First-principles data

Crystal & Symmetry & System & Method & Remark & Result \\
\hline
Fr2Li2ZnCuPo4 & C222 & - & r²SCAN & - & ρ 6.968 g/cm³; avg. NN distance r_NN 3.034 Å; length of lattice vector a 6.405 Å; lattice parameter b 16.56 Å; cell parameter along the c axis 6.404 Å; average distance between Zn and its 4 nearest neighbours 2.821 Å \\
Hf2NbGe & P4/mmm & - & PET-OMAD-S (machine-learned potential) & - & VRH shear modulus G 49.60 GPa; modulus of elasticity (Hill average) 131.5 GPa; stiffness matrix element C11 168.3 GPa; stiffness matrix element C12 127.7 GPa; stiffness matrix element C13 81.24 GPa; stiffness matrix element C33 213.4 GPa \\
GaAl3N3As & Cm & at 4 GPa & r²SCAN & without LO-TO splitting & highest-frequency Γ mode without LO–TO splitting 666 cm-1 \\
SrRuTeO6 & P312 & -2.4% uniaxial strain along [0001] & MACE-MPA-0+D3(BJ) (machine-learned potential) & - & ΔE vs. the undeformed cell 2.019 meV per atom; σ (uniaxial, tension positive) -1.872 GPa \\
In2SSe2 & Cm & - & SevenNet-0 (machine-learned potential) & - & cell volume per atom 30.4 Å³ per atom \\
AgZrSe2 & P-3m1 & - & optB88-vdW & - & formation energy per atom -0.88 eV atom⁻¹ \\
Ag5Sn & R32 & +1.2% biaxial strain in the (10-10) plane & PET-OMAD-S (machine-learned potential) & without LO-TO splitting & highest-frequency Γ mode without LO–TO splitting 156 cm-1 \\
Cu3TaSeS2Te & Cm & - & AM05 & - & formation energy per atom -0.47 eV atom⁻¹ \\